According to ωB97M-V/SMD//B3LYP-D4, the reaction SiF3-OSn(OH)3 + H2O (aqueous Si–O cleavage, Sn silicate cluster model) (3 further explicit waters, in pure water, associative path) (remark: this method missed its lab check; in ωB97M-V/SMD it lies below a neighboring minimum, so is no barrier from that side; includes the metal's uptake of water; the metal may hold too few waters; forms with a further bridge, which can be much lower, were left out) has a relative free energy of the second transition structure (H transfer) at 25 °C, with the sum of the isolated reactants set to zero of -29.2 kJ/mol.